TaNbWRu [F-43m]
functional: DFT-PBEsol
mean Fermi velocity: 3.610 10⁵ m/s
shear modulus (Hill average): 120.1 GPa
Young's modulus (Hill average): 312.7 GPa
elastic constant C11: 468.3 GPa
elastic constant C12: 160.9 GPa
elastic constant C44: 101.7 GPa